Compound  System  Method  Remark  Core-level Al 2p3/2 binding-energy shift (relative to the substrate's own line) [eV]
hydroxylated α-Al2O3(0001) (15.3 bridging OH/nm²)  Al atom (in C4H13AlNO; bonded to H, O and N, and to 3 O of the surface) of the adsorbed product of the step O-AlH2(NEtMe2)* + H2O → O-AlH(OH)(NEtMe2)* + H2 (earlier: AlH3(NEtMe2) binds at O-H and loses H as H2), coverage 0.73 per nm²  PBEsol ΔSCF on r²SCAN+rVV10 geometries  its lab check passed, but had no case like this; the product may have lower forms  -0.11
bare, unpassivated (10-10) AlN  surface Al atom (bonded to 3 N, and to O of the adsorbate; level with the adsorbate-free surface's top heavy atom; one of 2 alike) beside reacted hexafluoroacetylacetone (enol) (split into C5H2F5O2 (on Al and N) and F (on Al)), coverage 1.08 per nm²  HSE06 ΔSCF on r²SCAN+rVV10 geometries  its lab check passed, but had no case like this; other products may be lower  1.18